{"formula": "hexagonal MoSiB4", "sg": "P6/mmm, #191", "xc": "MACE-MPA-0 (machine-learned potential)", "enthalpy of formation [eV per atom]": 0.11}
{"formula": "Ga7P2AsSb4", "sg": "R3m", "xc": "PBEsol", "stiffness matrix element C44 [GPa]": 31.80, "Poisson's ratio (Voigt–Reuss–Hill average)": 0.259, "Vickers hardness (empirical model) [GPa]": 5.171, "longitudinal sound speed in the polycrystalline material [km s⁻¹]": 4.489, "transverse sound velocity vt of the polycrystalline aggregate [km s⁻¹]": 2.559, "elastic Debye temperature θD [K]": 288.7}
{"formula": "orthorhombic Ga3MgBa", "sg": "F222, #22", "xc": "r2SCAN", "density of states within about 0.4 eV of the Fermi energy [states/eV per atom]": 0.323}
{"formula": "cubic LaRa2AsO6", "sg": "Fm-3m, #225", "xc": "PBEsol", "Hill-averaged shear modulus GH [GPa]": 66.77, "E_Hill [GPa]": 172.1, "Poisson's ratio (Voigt–Reuss–Hill average)": 0.289, "longitudinal sound speed in the polycrystalline material [km s⁻¹]": 5.179, "transverse sound velocity vt of the polycrystalline aggregate [km s⁻¹]": 2.821}
{"formula": "VRh", "sg": "P4/mmm", "xc": "WC", "density of states within about 0.2 eV of the Fermi energy [states/eV per atom]": 1.076, "average Fermi velocity [10⁵ m/s]": 4.460}
{"formula": "tetragonal YAl5", "sg": "P4/mmm, #123", "xc": "HSE06", "lowest optical phonon frequency at Γ (imaginary shown as negative) [1/cm]": 116.7}
{"formula": "rhombohedral ordered Hg0.25Zn0.75S0.5Te0.5", "sg": "R3m, #160", "xc": "PET-OMat-S (machine-learned potential)", "remark": "without LO-TO splitting", "highest-frequency Γ mode without LO–TO splitting [1/cm]": 307}
{"formula": "triclinic I8BrCl3", "sg": "P1, #1", "case": "-2.25% (100) biaxial strain, out-of-plane dimension fixed", "xc": "LDA", "theoretical energy band gap [eV]": 1.17}